monoclinic lead tin sulfide (Pb3SnS4) (P2_1/m), (010) surface, 8.3 Å thin film; GGA-PBEsol; surface energy γ 0.29 J m-2
(110) tetragonal Rh-Cu compound RhCu8 surface (I4/mmm), 21.5 Å thin film; vdW-DF2 (remark: doubtful: it includes the strain energy of another functional's geometry); surface energy γ 0.98 J m-2
(110) cubic La-Ir-Pd compound La2IrPd surface (Fm-3m), 10.1 Å thin film; GGA-PBEsol; surface energy γ 0.81 J m-2
(100) monoclinic Y-Co-Ag compound Y4CoAg surface (C2/c), 12.2 Å thin film; r²SCAN (remark: doubtful: it includes the strain energy of another functional's geometry); surface energy γ 1.13 J m-2
(010) orthorhombic Ti-Sn compound TiSn2 surface (Fddd), 7.3 Å thin film; HSE06 (remark: doubtful: it includes the strain energy of another functional's geometry); surface energy γ 1.02 J m-2
(110) tetragonal La-Ag compound La5Ag3 surface (P4/mmm), 13.3 Å thin film; vdW-DF2 (remark: doubtful: it includes the strain energy of another functional's geometry); surface energy γ 0.80 J m-2
hexagonal niobium molybdenum silicide (NbMoSi) (P-62m), (10-10) surface, 6.0 Å thin film; PET-OMat-S (machine-learned potential); surface energy γ 2.48 J m-2
(100) orthorhombic Ag2SbS3 surface (Imm2), 9.2 Å thin film; r²SCAN (remark: doubtful: the cells may differ in a second way, such as a distortion that only some of them made, so their differences needn't come from the stated change); surface energy γ 0.18 J m-2
monoclinic strontium zirconium tin oxide (Sr2ZrSnO6) (P2_1/c), (010) surface, 8.7 Å thin film; r²SCAN+D3(BJ)-ATM; surface energy γ 1.55 J m-2
Ti3Co (Imm2), (100) surface, 4.3 Å film; GGA-PBEsol; surface energy γ 2.30 J m-2
monoclinic indium gallium aluminum nitride (In3GaAl2N6) (C2), (100) surface, 5.0 Å thin film; r²SCAN; surface energy γ 1.95 J m-2
W2B (I4/mcm), (101) surface, 5.4 Å film; r²SCAN; surface energy γ 3.50 J m-2
Pd8Au2Te (C2/m), (100) surface, 6.9 Å film; BLYP (remark: doubtful: it includes the strain energy of another functional's geometry); surface energy γ 0.98 J m-2
Ti2Ni3Si4 (P-3m1), (11-20) surface, 3.8 Å film; PET-OMat-S (machine-learned potential); surface energy γ 1.56 J m-2
Sc4SiSe3 (I4/mmm), (100) surface, 5.4 Å film; HSE06 (remark: doubtful: it includes the strain energy of another functional's geometry); surface energy γ 0.58 J m-2
(110) tetragonal V-Au compound V3Au2 surface (I4/mmm), 4.3 Å thin film; TM (remark: doubtful: it includes the strain energy of another functional's geometry); surface energy γ 2.11 J m-2
Co2NiCu (I-4m2), (100) surface, 5.3 Å film; GGA-PBEsol; surface energy γ 2.60 J m-2
(010) orthorhombic Ag-Zn-Ga compound Ag7Zn2Ga2 surface (Imm2), 5.9 Å thin film; GGA-PBEsol; surface energy γ 0.92 J m-2
(100) tetragonal Sc-Pd compound Sc3Pd2 surface (P4/mbm), 7.3 Å thin film; HSE06 (remark: doubtful: it includes the strain energy of another functional's geometry); surface energy γ 1.44 J m-2
(100) tetragonal Sr2Cu2CoO2S2 surface (I4/mmm), 3.8 Å thin film; MACE-MPA-0 (machine-learned potential); surface energy γ 0.64 J m-2
(101) tetragonal Ta-Pt compound TaPt surface (P4/mmm), 9.2 Å thin film; HSE12s (remark: doubtful: it includes the strain energy of another functional's geometry); surface energy γ 2.51 J m-2
Cd4HgSeTe4 (Cm), (010) surface, 4.5 Å film; HISS (remark: doubtful: it includes the strain energy of another functional's geometry); surface energy γ 0.20 J m-2
KAgC2 (P4/mmm), (110) surface, 9.0 Å film; GGA-PBEsol; surface energy γ 0.15 J m-2
(100) orthorhombic Ru-Ga-Al compound Ru3Ga2Al surface (Cmmm), 4.2 Å thin film; AM05 (remark: doubtful: it includes the strain energy of another functional's geometry); surface energy γ 2.36 J m-2